{"formula": "EuBrI", "sg": "Pnma", "case": "neutral missing I atom, cell size N_atoms = 24", "xc": "PBEsol", "average outward movement of the atoms coordinating the defect site [angstrom]": -0.025, "maximum atomic displacement in the host lattice [angstrom]": 0.110}